Crystal, Space group, System, Method, Remark, Result
CdCr2VO6, "R3, rhombohedral", -, mTASK, "doubtful: the run may have ended in a false, metastable or unconverged electronic or spin state", density of states within about 0.2 eV of the Fermi level 0.392 states/eV per atom; spin polarisation near the Fermi level 100 %
Sr2Rh2Pt, Immm, -, PBEsol, -, formation energy -0.4 eV/atom
P4S9, "P2_1/c, monoclinic", +2% strain applied along the [100] axis, rVV10, doubtful: two programs disagree under rVV10, mean electron effective mass 1.71 m_e
Hf2Ni2GaBi, "P-4m2, tetragonal", -, PBEsol+DMFT, -, largest lasting moment of a d shell in the paramagnet 0.007 μB; largest instantaneous moment of a d shell 1.005 μB